Computed values

[LDA] ordered In0.25Al0.75P0.75As0.25 (P3m1): atomic volume = 21.7 Å³/atom
[GGA-PBEsol] Mg3Se4Sn (I-42m): atomic volume = 28.7 Å³/atom
[GGA-PBEsol] Mg4SSe3 (Pm-3m), at 12 GPa: atomic volume = 17.1 Å³/atom
[TM] AlB4N5 (I-4m2), at 5 GPa: atomic volume = 6.6 Å³/atom